crystal & symmetry & case & method & remark & result \\
\hline
Ag2HgSnS2Te2 & C2 & - & GGA-PBEsol & - & Hill-averaged shear modulus G_H 13.93 GPa; E_Hill 38.15 GPa; largest normal-mode wavenumber at the simulation cell's Brillouin-zone center 308.6 1/cm; ν_H 0.369; longitudinal sound velocity v_l (polycrystalline) 3.250 km/s; shear sound speed (polycrystalline) 1.481 km/s \\
cubic Nb3Ni & Pm-3n, no. 223 & - & HSE & - & lowest q = 0 optical phonon frequency ν_opt (minus sign if imaginary) 107.2 1/cm \\
tetragonal Hf4TaW3Si4 & I-42m, no. 121 & -1.5% (001) biaxial strain & MACE-MPA-0 (machine-learned potential) & - & volume 16.8 Å^3/atom \\
cubic YbNi4Au & F-43m, no. 216 & - & MACE-MPA-0 (machine-learned potential) & - & lowest q = 0 optical phonon frequency ν_opt (minus sign if imaginary) 87.41 1/cm \\
hexagonal V2Pt3Ir3 & P-6m2, no. 187 & - & r2SCAN+SOC & - & volume 14.2 Å^3/atom \\
rhombohedral In2ScAlAs4 & R3m, no. 160 & in the In2GaAlAs4 lattice & DFT-LDA & - & calculated lowest direct band-gap energy E_dir 0.925 eV \\
orthorhombic CdLiVO4 & Cmcm, no. 63 & pressurized to 5 GPa & r²SCAN & without LO-TO splitting & highest-frequency Γ mode without LO–TO splitting 889 1/cm \\
orthorhombic CsBeBr2Cl & Cmc2_1, no. 36 & - & PBEsol+D3(BJ) & doubtful: it includes the strain energy of another functional's geometry & heat of formation -1.70 eV atom⁻¹ \\
tetragonal Cs2KMoBrF5 & I4mm, no. 107 & - & r2SCAN+D3(BJ)-ATM & - & largest on-site spin moment 1.955 μ_B \\
BaSrAg2Te2F2 & P4mm & - & PET-MAD-S 1.6 (machine-learned potential) & - & bulk modulus 49 GPa \\
NbO-type tungsten mononitride & - & -2% (001) biaxial strain & r²SCAN & - & density of states N(E) averaged over approximately E_F ± 0.2 eV 0.253 states/eV per atom; polarization-averaged intraband plasma energy 5.697 eV; in-plane Drude plasma frequency 5.707 eV; ω_p ∥ c 5.676 eV; ρ_0λ averaged over transport directions 11.38 10⁻¹⁶ Ω m²; in-plane ρ_0 × λ (⊥ c) 11.26 10⁻¹⁶ Ω m² \\
zincblende Si0.5Ge0.5 & - & under uniaxial strain of -0.5% in the [110] direction & GGA-PBEsol & - & energy relative to the unstrained structure 0.252 meV per atom; uniaxial stress (tension positive) -0.753 GPa \\